The (N$_{O}$ + N$_{O}$) complex in wurtzite zinc(II) oxide (#186) was studied in HSE06, where its transition level (-/2+) above E$_v$ equals 1.80 eV, its transition level (-/2+) below E$_c$ equals 0.73 eV, its double acceptor level (2-/-) above E$_v$ equals 2.26 eV and its double acceptor level (2-/-) below E$_c$ equals 0.28 eV.

Within HSE06, the (010) face of barium tin oxide BaSn$_2$O$_3$ (#15) (terminated by Ba over O, from the bulk band edges) is found to have an electron affinity χ of 0.40 eV.

Within r2SCAN+rVV10 with HSE06 band edges, Ba on Cs's site in Cs2TeI6 (Fm-3m) (remark: further charges may be stable) is found to have a 0–0 transition energy for hole capture starting from charge state 0 of 1.44 eV, a lattice relaxation energy for hole capture by the 0 charge state of 0.59 eV, a mean phonon energy ħω for hole capture at q = 0 of 10 meV, a lower bound on the electron–phonon coupling strength (Huang–Rhys S) for hole capture at defect charge 0 of 61.4, a classical activation energy for non-radiative capture of a hole by the defect with charge 0 of 0.31 eV and a luminescence band maximum for radiative capture of a hole by the defect with charge 0 of 0.85 eV.

Within r²SCAN, the (10$\bar{1}$2) face of barium calcium magnesium fluoride BaCaMgF$_6$ (#163) (terminated by F over 2 F) is found to have a position of filled surface states above the valence band edge of 0.76 eV and a directionally averaged tensile surface stress of 0.6 N/m.

Within r²SCAN, the (11$\bar{2}$0) face of Sc-In compound Sc$_2$In (#194) (terminated by Sc$_2$In over Sc$_2$In) is found to have an electron work function of 3.81 eV.

Within r²SCAN, the (102) surface of BiMoO4 (Cmcm) (ending in O (out of BiMoO4) over BiMoO3 (out of BiMoO4) and BiMoO4) is found to have an electron work function of 4.73 eV.

AuLaBaTeSe$_2$ (#63) was studied in r2SCAN+rVV10 with HSE06 band edges, where its Fermi-level limit for hole doping measured upward from the top of the valence band equals -0.17 eV and its depth of the n-type pinning level below E$_C$ equals 0.73 eV.

Within r²SCAN, a dilute Si solute in Ti2AlN (P63/mmc) (remark: it replaces Al) is found to have a solution energy E$_{sol}$ at solute saturation of 0.40 eV and a misfit volume ΔV of -3.9 Å³ per solute atom.

The Sn$_{Bi}$ defect in rhombohedral bismuth iodide was studied in HSE06, where its donor level (0/+) above E$_v$ equals 1.13 eV, its donor ionization energy (0/+) equals 1.96 eV, its acceptor ionization energy (-/0) equals 1.22 eV and its acceptor level (-/0) below E$_c$ equals 1.86 eV.

Within r2SCAN+rVV10, the (101) surface of BeSiSb2 (I-42d) (ending in half a plane of Sb over Be, from the bulk band edges) is found to have an electron affinity χ of 3.86 eV.

Within r²SCAN, the (001) surface of Ba2InO3F (P4/nmm) (ending in F over Ba, from the bulk band edges) is found to have a VBM depth below vacuum of 3.56 eV.

Hg on Cu's site in Cu2HgSiS4 (Pmn21) (in the growth that favours it most) was studied in r2SCAN with HSE06 band edges (remark: further charges may be stable), where its defect formation enthalpy with the Fermi energy at midgap equals 0.63 eV.

Within HSE06, Y on Al's site next to Y on Al's site in alpha-Al2O3 (R-3c) is found to have a pair binding energy (positive means attraction) for p-type limit, E$_F$ = E$_v$ of 0.05 eV, a pair binding energy (positive means attraction) for E$_F$ = E$_v$ + E$_g$/2 of 0.10 eV, a pair binding energy (positive means attraction) for n-type limit, E$_F$ = E$_c$ of 0.34 eV and a pair binding energy (positive means attraction) for neutral defects of 0.10 eV.

The (0001) face of dysprosium nickel phosphide DyNiP (#194) (terminated by Ni over P) was studied in r²SCAN, where its electron work function equals 5.11 eV.

The (1-10) surface of Ag2F5 (P-1) (ending in Ag over 2 F and, on the other side, ending in F over F and Ag2F2) was studied in r²SCAN, where its averaged surface energy E$_{surf}$ equals 0.32 J/m2 and its mean direction-averaged surface stress (tensile positive) equals -0.2 N/m.

The S$_{F}$ defect in YCN$_2$F (#11) was studied in HSE06, where its transition level (-/+) above E$_v$ equals 1.76 eV and its transition level (-/+) below E$_c$ equals 2.80 eV.